DFT results

Sr3Ca3Ge10 (C2) | hybrid DFT (HSE06) | volume 24.4 Å³ per atom
Al2Co3Si (P-3m1) | MS1 | magnetic moment 0.25 μB per atom
Pb4S7Sn3 (Imm2), uniaxial strain ∥ [100]: -1.5% | hybrid DFT (HSE06) | energy relative to the unstrained cell 2.094 meV/atom | uniaxial stress, positive in tension -1.483 GPa
copper metavanadate (Amm2) | DFT (PBEsol) (remark: doubtful) | electron effective mass 4.85 electron masses
Co8Ru (I4/mmm) | TM | density of states within about 0.2 eV of the Fermi level 1.152 states/eV per atom | spin polarisation near the Fermi level -45.94 % | largest spin moment on one atom 1.710 μB
Ga2SbP (Pmc21) | DFT (PBEsol) | computed band gap 0.15 eV
InGa2NAs2 (Imm2) | DFT (r2SCAN) | lattice constant a 3.811 Å | lattice constant b 3.896 Å | lattice constant c 16.20 Å | density 5.774 g/cm³ | mean distance to the nearest neighbour 2.284 Å
CuHf2N4Sc (Cmcm) | DFT (r2SCAN) | electron effective mass 0.48 electron masses
BaZrPbO5 (C2/c) | DFT (PBEsol) | formation energy -2.39 eV per atom
F6SrV (R-3m), ferromagnetic (10-10) sheets with alternating magnetization | DFT (r2SCAN) | magnetic moment 0.00 μB per atom
Sc2TiN3 (Cmcm) | DFT (PBEsol) | formation energy -2.02 eV per atom
HfS2Se2W (P3m1) | rev-vdW-DF2 | volume 21.3 Å³ per atom
TeSe (P1), +1% uniaxial strain along [100], other dimensions held | revPBE0 (remark: doubtful: the step to a band edge, which was taken from another method's bands, may not hold here) | computed band gap 1.85 eV; vs observed: unstrained Se0.5Te0.5 (alloy, P3121): optical gap 0.75 eV (approximate, nominal composition, optical absorption)
VTaCoSi2 (I-4m2) | DFT (PBEsol) | formation energy 0.01 eV per atom
titania (P63/mmc), under 2 GPa | DFT-LDA | computed smallest direct gap 3.367 eV; vs observed: TiO2 (anatase, I41/amd) at ambient pressure: smallest direct gap 3.5 eV
CdPb2SnTe4 (Imma), Imma ordering, 62% unlike pairs | DFT (PBEsol) (remark: doubtful) | density of states within about 0.4 eV of the Fermi level 0.153 states/eV per atom